Calculated properties

1. MnFeNi6 in P4/mmm, uniaxial [001] strain of +3%, laterally clamped: DFT (LDA) magnetic moment per atom 1.2 μB per atom
2. Mn4CAs2 in P-62m: DFT-PBE magnetic moment per atom 1.1 μB per atom
3. NiFe in R-3m, +1.5% biaxial strain in (0001), no Poisson relaxation: DFT-PBE magnetic moment per atom 1.6 μB per atom [experimental value: unstrained Fe0.5Ni0.5 (alloy, Fm-3m): saturation moment per atom = 1.56 μB (single crystal, 300 K, disordered, volume magnetization)]
4. MnNiPI in P3m1: DFT-PBEsol magnetic moment per atom 0.8 μB per atom
5. Na2Li6MnO6 in P63cm: PBE+U magnetic moment per atom 0.0 μB per atom
6. CdNiO2 in P3m1: DFT-PBE magnetic moment per atom 0.5 μB per atom
7. CrS2 in P-3m1: DFT-r2SCAN magnetic moment per atom 0.7 μB per atom
8. Ba4ZrMn3O12 in R-3m: PBE+U magnetic moment per atom 0.1 μB per atom